DFT results

trigonal Pb<sub>2</sub>TaCGe<sub>2</sub> (No. 156) (at a pressure of 0.5 GPa) was studied in DFT-PBE, where its change in volume equals -1.037 %.

tetragonal Ag<sub>4</sub>Sc (No. 87) (at a pressure of 2 GPa) was studied in DFT-PBEsol, where its change in volume equals -1.691 %.

Within DFT-PBE, hexagonal Y<sub>2</sub>MgGeS<sub>6</sub> (No. 187) (at a pressure of 2 GPa) is found to have a change in volume of -3.153 %.

tetragonal MoRuHfN<sub>3</sub> (No. 107) (at a pressure of 4 GPa) was studied in DFT-PBEsol, where its change in volume equals -1.634 %.

Within DFT-PBE, hexagonal AlGaIn2O6 (P-6m2) (at a pressure of 3 GPa) is found to have a change in volume of -1.629 %.

Within DFT (r2SCAN), rhombohedral GaInY<sub>2</sub>O<sub>6</sub> (No. 146) (at a pressure of 12 GPa) is found to have a change in volume of -6.308 %.

Bi2Te (P4/nmm) (at 2 GPa) was studied in PBE+D3(BJ), where its change in volume equals -3.990 %.

rhombohedral MoNb<sub>4</sub>N<sub>5</sub> (No. 166) (at a pressure of 5 GPa) was studied in DFT-PBEsol, where its change in volume equals -1.420 %.

Within DFT (r2SCAN), W3Mo5N8 (P-6m2) (at 2 GPa) is found to have a change in volume of -0.524 %.

Within DFT-PBE, trigonal Zn<sub>2</sub>HgCdS<sub>4</sub> (No. 156) (at a pressure of 4 GPa) is found to have a change in volume of -5.874 %.

Within DFT-PBE, alpha-Si<sub>3</sub>N<sub>4</sub> (at a pressure of 6 GPa) is found to have a change in volume of -2.575 %.

Within rev-vdW-DF2, trigonal Ge<sub>2</sub>ScGaS<sub>5</sub> (No. 156) (at a pressure of 6 GPa) is found to have a change in volume of -8.704 %.

rhombohedral AuNaBr<sub>2</sub> (No. 166) (at a pressure of 1 GPa) was studied in DFT (r2SCAN), where its change in volume equals -2.800 %.

rhombohedral GeSi<sub>2</sub>C<sub>2</sub> (No. 160) (at a pressure of 0.5 GPa) was studied in rev-vdW-DF2, where its change in volume equals -0.505 %.

Within rev-vdW-DF2, rhombohedral B<sub>6</sub>N<sub>5</sub>P (No. 155) (at a pressure of 2 GPa) is found to have a change in volume of -5.259 %.

YTaO4 (P-4m2) (at 3 GPa) was studied in DFT-PBEsol, where its change in volume equals -1.526 %.

AlYO3 (P3m1) (at 2 GPa) was studied in DFT-PBEsol, where its change in volume equals -2.334 %.

tetragonal NiFeVSi (No. 119) (at a pressure of 8 GPa) was studied in DFT-PBE, where its change in volume equals -3.493 %.

tetragonal Pb<sub>5</sub>S<sub>4</sub>Se (No. 139) (at a pressure of 3 GPa) was studied in DFT (LDA), where its change in volume equals -4.341 %.

Within DFT-PBEsol, hcp Cu (at a pressure of 3 GPa) is found to have a change in volume of -1.726 %.

tetragonal VTaO<sub>5</sub> (No. 107) (at a pressure of 4 GPa) was studied in DFT-PBEsol, where its change in volume equals -2.650 %.

rhombohedral Cd<sub>2</sub>STe (No. 160) (at a pressure of 1 GPa) was studied in DFT-PBEsol, where its change in volume equals -1.932 %.

trigonal MoV<sub>3</sub>Ti<sub>2</sub>N<sub>6</sub> (No. 156) (at a pressure of 5 GPa) was studied in DFT-PBE, where its change in volume equals -1.571 %.

tetragonal CdPbS<sub>2</sub> (No. 140) (at a pressure of 1.5 GPa) was studied in DFT (r2SCAN), where its change in volume equals -2.417 %.